First-principles data

Formula & Symmetry & Case & Theory & Remark & Result \\
\hline
CCHCHCCHC* → CHCHCCHC* + C* step on the mixed Mo/Si-terminated (110) surface of tetragonal MoSi$_2$ & - & - & harmonic transition-state theory on r2SCAN+rVV10//rev-vdW-DF2 & the same calculation in rev-vdW-DF2 missed its lab check on barriers; the barrier may be too low, as DFT didn't follow the whole path & base-10 logarithm of the forward reaction rate constant in s⁻¹ at 200 °C -4.1; base-10 logarithm of the forward reaction rate constant in s⁻¹ at 300 °C -1.1; base-10 logarithm of the forward reaction rate constant in s⁻¹ at 400 °C 1.0; base-10 logarithm of the per-site reverse rate constant in s⁻¹ at 300 °C and unit coverages 1.5 \\
I-adsorbed Au(100) (θ = 0.7 I/nm², initially adsorbate-free surface) & - & removal of one surface atom as Au(g), 1.34 nm² cell & r2SCAN+rVV10 & not checked against measurements; an upper bound & lowest removal energy found among the sites, with any ligands supplied by the surface 4.05 eV \\
glassy Ga$_2$O$_3$ & - & reaction Ga-O + HCl → Ga-Cl + H-O of one molecule with one Ga-O bond, at one 2.01 Å bond picked as typical, with the attacked Ga bonded to 6 O, and the leaving O to 3 Ga at angles of 107° and 131° to the bond & r2SCAN+rVV10 & this method missed its lab check on reaction energies; a learned potential made the glass; other bonds change too; the search is unsure in glasses with a metal; the molecule falls apart with no barrier & ΔG$_{rxn}$ (25 °C, each gas at 1 bar) 1.31 eV; ΔG$_{rxn}$ (400 °C, each gas at 1 bar) 1.93 eV; ΔG$_{rxn}$ (900 °C, each gas at 1 bar) 2.71 eV \\
Ge(OH)$_3$-OSiH$_3$ + F⁻(aq) (Ge–O cleavage, SiGe oxide cluster model) & - & 4 further explicit waters, etchant at 1 mol/L, associative path & LC-ωPBE-D3(BJ)/SMD//B3LYP-D4 & this method missed its lab check & effective activation Gibbs energy at 25 °C (maximum rise above the lowest preceding minimum, reactants included) 61.6 kJ mol⁻¹; log10(k$_{Eyring}$/s⁻¹) per bond at 25 °C with 1 mol/L etchant 2.0 \\
diffusion of the pair of substitutional C and a vacancy on Si sites along the (101) twin boundary in MnP-type NiSi & - & - & PBEsol & not checked against measurements & [010] migration barrier 0.84 eV; [-101] migration barrier 1.57 eV; lowest-direction migration energy relative to bulk -0.07 eV; migration barrier in the easiest direction minus the bulk's, plus the segregation energy -0.23 eV \\
the reactant complex of the gas-phase abstraction Ga(C2H5)3 + CH3 → Ga(CH3CH)(C2H5)2 + CH4 & - & doublet & PW6B95-D3(BJ)//ωB97X-D3(BJ) & not checked against measurements & enthalpy at 298 K with respect to the infinitely separated reactants -22.4 kJ mol⁻¹ \\
amorphous oxide of In and Ga in the atomic ratio 1:5 & - & Ga atom (bonded to 4 O; to 5 O without the defect; 2.90 Å from the defect) at interstitial H (charge -1; as H on metal; nearest metals In at 1.7 Å, Ga at 2.3 Å, Ga at 2.7 Å, Ga at 2.9 Å and Ga at 3.0 Å) & r²SCAN & not checked against measurements; a learned potential made the glass; usually not the lowest form at this charge; includes a lasting rearrangement of the glass; without the cell's charged background, about 0.2 eV higher per unit of positive charge; with the core hole its sign may differ & initial-state Ga 1s core-level shift (CLS) from the mean Ga binding energy in the defect-free film -0.01 eV; initial-state Ga 1s core-level shift (CLS) from the same atom's binding energy in the pristine structure 0.06 eV \\
NbP & I41md & free-standing 1.58 nm diameter [110] nanowire, 58 atoms per repeat, as Nb29P29 & RPBE on rescaled r2SCAN geometries & not checked against measurements; partly reconstructed from the ideal cut & E − E$_{bulk}$ per atom at 0 K 0.498 eV/atom; energy relative to bulk, normalised to the nominal surface area (T = 0 K) 1.94 J/m2 \\
gaseous Cu(acac)(NH3) & - & name: (acetylacetonato)(ammine)copper & binary-encounter-Bethe (BEB) theory on G0W0 levels//ωB97X-D3(BJ) & not checked against measurements & Maxwellian electron-impact ionization rate coefficient at T$_e$ = 2 eV 1.1e-15 m³/s; Maxwellian electron-impact ionization rate coefficient at T$_e$ = 3 eV 6.5e-15 m³/s; Maxwellian electron-impact ionization rate coefficient at T$_e$ = 5 eV 3.5e-14 m³/s; Maxwellian electron-impact ionization rate coefficient at T$_e$ = 10 eV 1.7e-13 m³/s \\
diamond cubic Si & Fd-3m & Pt on Si's site next to Sb on Si's site, charge 0, spin 1/2, about Cs symmetry, nucleus: Sb with 3 Si at 2.52 to 2.53 Å and 1 Pt at 2.55 Å, part of the defect, 2.55 Å from the atom with the most spin & DD-PBE0 on HSE06 geometries & - & C$_Q$(¹²¹Sb) 306 MHz; atomic spin population (Voronoi partitioning) 0.016 electrons \\
reaction SiH$_2$Cl$_2$* → SiHCl$_2$* + H* on Si-terminated CoSi$_2$(111) precovered with 3.6 CO per nm² & - & 1.12 nm² cell & harmonic transition-state theory on RPBE//rev-vdW-DF2 & - & base-10 logarithm of the per-site reverse rate constant in s⁻¹ at 300 °C and unit coverages 3.8; log10 of the reactive sticking coefficient at 300 °C, neglecting site blocking by the layer -14.2 \\
amorphous In-Zn oxide (In:Zn = 5:1) & - & O atom (bonded to 3 In and 1 Zn; 2.88 Å from the defect) at interstitial H (charge -1; as H on metal; nearest metals Zn at 1.7 Å, In at 2.0 Å, Zn at 2.5 Å, Zn at 3.2 Å and In at 3.3 Å) & LAK on r2SCAN geometries & such values missed their lab check; a learned potential made the glass; usually not the lowest form at this charge & ¹⁷O QCC (C_Q) 2.08 MHz \\
hexagonal La$_2$O$_3$ & - & Sb atom occupying a La lattice site ($\mathrm{Sb_{La}}$), net spin 1 μB at charge +1 and 0 μB at charge 0 & HISS & one charge is never the lowest (negative U); such values missed their lab check & Franck–Condon relaxation energy in charge state +1 after a vertical transition from charge state 0 1.26 eV; dimensionless Huang–Rhys coupling constant S for the defect relaxing in charge state +1 from its charge 0 geometry 32; effective phonon frequency ħΩ for charge state +1 in the +1/0 configuration coordinate diagram 34 meV; Franck–Condon relaxation energy in charge state 0 after a vertical transition from charge state +1 1.38 eV; dimensionless Huang–Rhys coupling constant S for the defect relaxing in charge state 0 from its charge +1 geometry 37; effective phonon frequency ħΩ for charge state 0 in the +1/0 configuration coordinate diagram 33 meV \\
Al diffusion along the coincidence interface of Cu(001) with TiN(001) & - & matched at 13:9 surface cells, rotated by 33.7°, TiN strained by 1.5% and 1.5% & PBEsol & the same calculation in r2SCAN missed its lab check; an idealized interface & relative stability of substitutional Al (energy above the lowest-energy Al state there) 0.00 eV; excess energy of the Al_Cu–V_Cu defect complex over the most favorable Al state there 0.29 eV; energy penalty for Al as an interstitial or interstitialcy relative to its most stable state there 0.45 eV \\
antipolar Pbca-ZrO$_2$ with 6.25% of the host cations replaced by strontium and 3.12% of the oxygen sites left vacant to compensate & - & clamped to the polar phase's (001) plane at +2% biaxial strain, in its own lowest orientation, one quasi-random Zr30Sr2O62 cell & PBEsol & not checked against measurements & short lattice constant of the pseudocubic cell 4.989 angstrom; pseudocubic lattice parameter b$_{pc}$, with a$_{pc}$ ≤ b$_{pc}$ ≤ c$_{pc}$ 5.158 angstrom; max(a$_{pc}$, b$_{pc}$, c$_{pc}$) 5.384 angstrom \\
hexagonal AlN & P6$_3$mc & (10-10) cleavage through a layer of substitutional Ca on Al sites, wurtzite structure, 1.62 Ca per nm² or 1 per 4 primitive cells of the plane, neutral cell, cut between atomic planes 1.79 Å apart, with Al and N outermost on both sides & r²SCAN & not checked against measurements & change in unrelaxed cleavage energy per Ca atom with respect to the pristine crystal -2.32 eV; theoretical cohesive strength for rigid-block separation 40.4 GPa; relative change in peak traction with respect to the pure crystal -9.2 % \\
reaction Ti(CH3CH(CH3)O)4* → Ti(CH3CH(CH3)O)3* + CH3CH(CH3)O* on Si-terminated C54-TiSi2(111) precovered with 7.7 CH3 per nm² & - & 1.82 nm² cell & harmonic transition-state theory on r2SCAN+rVV10//rev-vdW-DF2 & the same calculation in rev-vdW-DF2 missed its lab check on clean surfaces' barriers; the surface itself rearranges; the layer rearranges into a higher form than its reference, and a lower one may exist; a lower path, on which other bonds change too, may exist; may be too fast, as any rise to the separated fragments isn't counted & log10 of the reactive sticking coefficient at 300 °C, neglecting site blocking by the layer -27.8 \\
cubic Al$_3$Sc & Pm-3m & Ca atom occupying an Al lattice site ($\mathrm{Ca_{Al}}$), rich limits set by the pure elements or spontaneous vacancies, ignoring other compounds & RPBE on r2SCAN geometries & not checked against measurements & Ca impurity formation energy in the Al-rich limit, referenced to bulk Ca 1.96 eV; Ca impurity formation energy in the Sc-rich limit, referenced to bulk Ca 1.38 eV \\
orthorhombic (Pca2_1) Hf$_{0.5}$Zr$_{0.5}$O$_2$(001) ferroelectric capacitor with W(110) electrodes at zero bias & - & 8 cation planes thick, ordered alloy, bcc W strained to fit the film, single domain, polarization counted from cubic fluorite, with Ge in place of all the outermost cations at its top interface, polarized away from the top interface & r2SCAN+rVV10 & not checked against measurements; an interface reacted & top-interface CBO shift from the stoichiometric-interface value 1.16 eV \\
C & Fd-3m & B on C's site next to Mg on C's site, charge +1, spin 1, about C3v symmetry, nucleus: Mg with 1 B at 1.87 Å and 11 C at 1.92 to 2.57 Å, part of the defect, 1.92 Å from the atom with the most spin & PBEsol on HSE06 geometries & - & ²⁵Mg nuclear quadrupole coupling constant 1.07 MHz; atomic spin population (Voronoi partitioning) 0.114 electrons \\
amorphous In-Ga-Zn-O (In:Ga:Zn = 4:2:3) & - & In atom (with a share of the trapped electrons; neighbours O at 2.15, 2.16 and 2.20 Å; nearest metal In at 2.88 Å; 2.01 Å from the defect) at an O vacancy with one H 2.8 Å away (charge -1; as H on metal; the missing O was bonded to 3 In; the metals nearest to the vacant site are In at 1.9 Å, In at 2.0 Å, In at 2.5 Å, In at 3.1 Å and In at 3.2 Å) & LAK on r2SCAN geometries & such values missed their lab check, which had only other elements; a learned potential made the glass; metals trap two of the electrons, and in HSE06 such forms are almost never as stable as charge +1; the sign means little, as η is near 1 & ¹¹⁵In quadrupolar coupling constant C_Q -260 MHz; EFG asymmetry parameter η 0.83 \\
Ge-Ge bond oxidation of GeH(GeH$_3$)$_2$-GeH$_3$ (germanium cluster model) by H$_2$O$_2$ with HF in aqueous solution & - & 3 further explicit waters, etchant at 1 mol/L, its parts already together, one-step oxidation & ωB97M-V/SMD//B3LYP-D4 & this method missed its lab check; probably too high, as this functional overestimates saddles with a long O-O bond & ΔG‡ relative to separated reactants for 2 Ge-O bonds forming, Ge-Ge bond breaking, O-O bond breaking and H transfer, 25 °C 160.5 kJ mol⁻¹ \\
third saddle point along the reaction path for Si–O bond rupture by H$_3$PO$_4$ in water-solvated Si(OSiH$_3$)F$_2$-OSiH$_3$ (cluster model for SiO$_2$) & - & 2 further explicit waters, etchant at 1 mol/L, associative path; at this point: Si-O breaks & B3LYP-D4/C-PCM & - & d(Si–O) for the bond to the leaving group 2.338 angstrom; unsigned wavenumber of the imaginary mode 147 cm-1 \\
hydroxylated α-cristobalite SiO$_2$(101) (single silanols, 4.9 OH/nm²) & - & reaction O-InMe2* + N2O → O-InMe(OMe)* + N2 (oxidant's insertion; following O-H* + InMe3 → O-InMe2* + CH4; the grafted In is bonded to one O and one OH of the surface), 1.63 nm² cell & r2SCAN+rVV10 & charges from the smooth valence density & Bader charge on the reacting In atom in the transition state 1.57 e; Bader charge on the reacting C atom in the transition state -0.20 e; Bader charge on the reacting N atom in the transition state -0.02 e; Bader charge on the reacting O atom in the transition state -0.56 e \\
single Ag atom adsorbed at the B step edge (triangular microfacet) of Zn(0001) & - & - & transition-state theory on PBEsol with r2SCAN+rVV10's prefactor & the same calculation in r2SCAN+rVV10 missed its lab check on barriers & hopping rate per path along the step edge, at its foot, at 25 °C 1.2e+07 s⁻¹; hopping rate per path along the step edge, at its foot, at 100 °C 1.3e+08 s⁻¹; hopping rate per path along the step edge, at its foot, at 250 °C 2e+09 s⁻¹; hopping rate per path along the step edge, at its foot, at 400 °C 9.2e+09 s⁻¹ \\
added carbon atom in amorphous W$_{36}$Si$_{14}$N$_{50}$ & - & in one cell, at the highest saddle of the easiest endless path, with nearby atoms N 1.96, W 1.97, W 2.09, W 2.13 Å away, without zero-point energy & RPBE on rescaled r2SCAN geometries & not checked against measurements; a cell of the glass isn't fully settled; the settled glass's own saddles weren't calculated, which makes the barrier unsure; a most stable site has a host atom moved to another place, and a lower one may have been missed; for H in metallic glasses such barriers are mostly above the measured ones; a learned potential made the glass & activation energy for diffusion Q$_d$ 3.59 eV \\
glassy GeSe & - & reaction Ge-Se + HCl → Ge-Cl + H-Se of one molecule with one Ge-Se bond, at one 2.4 Å bond picked as typical, with the attacked Ge bonded to 4 Se, and the leaving Se to 2 Ge at an angle of 98° to the bond, with the molecule beside it, before it reacts & r2SCAN+rVV10 & a learned potential made the glass & Bader charge on the attacked Ge atom 0.94 e; atoms-in-molecules (AIM) net charge of the leaving selenium -0.53 e; Bader charge q of the Cl from the incoming molecule -0.42 e; Bader effective charge of the H atom that undergoes transfer 0.33 e \\
antiparallel bilayer of MgBr$_2$ on ZrSe$_2$ with AbC CbA stacking & - & sites lettered from the bottom, anions in capitals, strained to a common lattice & rev-vdW-DF2 & not checked against measurements & electrostatic potential step Δφ across the slab (vacuum above minus below) 133.0 mV \\
second transition state in the aqueous cleavage of the Si-Si bond of SiF3-SiF3 (a cluster model of silicon) by OH⁻ & - & 3 further explicit waters, etchant at 1 mol/L, associative path; at this point: Si-Si breaks & B3LYP-D4/C-PCM & - & Si–Si distance to the leaving group 3.319 angstrom; unsigned wavenumber of the imaginary mode 39 cm-1 \\
an N vacancy with added H near the interface of Al2O3 on GaN(0001) & - & 6.2 Å into the GaN from interface 2, the N face, (000-1), of GaN against Al2O3 & HISS & one site in one model; the passivant doesn't stay bonded at the defect; not checked against measurements & defect passivation energy with a reservoir of H$_2$ molecules and a mid-gap Fermi level in GaN (negative for an exothermic reaction) 0.10 eV \\
cubic Y$_2$O$_3$ & Ia-3 & Cu atom occupying an Y lattice site ($\mathrm{Cu_{Y}}$), charge -1, spin 1/2, on the Y site with 6 O at a mean 2.28 Å, about C1 symmetry, nucleus: Cu with 4 O at 1.96 to 2.13 Å, part of the defect and with the most spin & r2SCAN on HSE06 geometries & transition-metal guests' couplings missed their lab check; the orbital term is left out, and may be large & anisotropic part (A∥ − A$_{iso}$)/2 of the ⁶³Cu hyperfine interaction -237 MHz \\
N_O-H complex near the a-Al$_2$O$_3$/a-In$_3$GaZn$_2$O$_8$ interface & - & 6.9 Å into the amorphous In3GaZn2O8 from interface 1 & HSE06 & one site in one model; includes a wider rearrangement of the stack; its depth differs with its charge; not checked against measurements & E$_b$(H) at constant q = +4 (vs. free H atom, E$_b$ > 0 means bound) 3.36 eV; E$_b$(H) at constant q = +2 (vs. free H atom, E$_b$ > 0 means bound) 3.37 eV \\